Computed values

formula  functional  remark  result
largely disordered Cu3Lu on amorphous ZrO2 with 7 O/nm² between them  DFT-r2SCAN  a learned potential made the glass; this method failed its lab check  effective work function 3.777 eV
orthorhombic CdP2(100)/orthorhombic Rh2O3(100) interface  r2SCAN+rVV10 with HSE06 band edges  -  valence offset (film less substrate) 0.10 eV; conduction offset (film less substrate) -0.34 eV
α-Zn2SiO4(11-20)/rhombohedral MgTiO3(10-14) stack  r2SCAN+rVV10  -  work of separation 1.67 J/m²; shortest distance across 1.91 Å; interface dipole 0.95 eV
interface of InGaAs (93.75% In) with AlGaSb (75% Al) on In0.9375Ga0.0625As(110)  HSE06+SOC  -  electron barrier from the first layer into the second 1.294 eV; hole barrier from the first layer into the second -0.396 eV; calculated first layer's gap 0.316 eV; calculated second layer's gap 1.215 eV
interface of InGaAs (87.5% In) with GaSb on InAs(001)  HSE06+SOC  -  electron barrier from the first layer into the second 0.903 eV; hole barrier from the first layer into the second -0.549 eV; calculated first layer's gap 0.256 eV; calculated second layer's gap 0.610 eV
1L-ZrS2/1L-WSe2  r2SCAN+rVV10 with HSE06 band edges  -  electron barrier from the lower sheet into the upper -1.423 eV
Sc3Fe on amorphous HfO2  r2SCAN with HSE06 band edges  a learned potential made the glass; doubtful  hole barrier 4.461 eV
cubic CoSi2(110)/cubic Cu3TaS4(110) stack  r2SCAN+rVV10  this method failed a lab check: work of separation  work of separation 1.20 J/m²
orthorhombic ScAlN2(110)/cubic Fe(110) stack  r2SCAN+rVV10  this method missed its lab check  static permittivity of the film's bulk crystal along the normal 10.3; electronic permittivity of the film's bulk crystal along the normal 5.37
face-centered cubic Al(111)/monoclinic PbTi3O7(001)  r2SCAN+rVV10 with HSE06 band edges  this method failed a lab check: a barrier's change between two metals on one substrate  electron barrier 0.90 eV; hole barrier 2.39 eV
crystalline YZrN2 gate on amorphous Al2O3, with 7 interfacial O atoms per nm²  DFT-r2SCAN  a learned potential made the glass; this method failed its lab check  effective work function 6.183 eV
hexagonal Ru(0001)/cubic Tl2PtCl6(111) stack  r2SCAN+rVV10  -  shortest distance across 2.45 Å; interface dipole 0.11 eV